DFT results

bare W(110) as against amorphous Ta₂O₅ with 4.7 × 10¹⁴ OH/cm², initial uptake of tetrakis(dimethylamido)hafnium with no inhibitor, precursor pressure of 10 Pa by transition-state theory on r²SCAN+rVV10 (no better than guessing on published processes) (remark: this method missed its lab check on sticking probabilities; first steps on ideal surfaces, not a film's selectivity; one patch of a glass that a learned potential made; the slab has a lower form; this approach missed its lab check on selectivity; uptake on Ta2O5 may be too high; uptake on W(110) may be too high) => log10 uptake rate on W(110) minus log10 uptake rate on Ta₂O₅ at 150 °C 0.0, log10 uptake rate on W(110) minus log10 uptake rate on Ta₂O₅ at 250 °C 0.0, log10 uptake rate on W(110) minus log10 uptake rate on Ta₂O₅ at 350 °C 0.0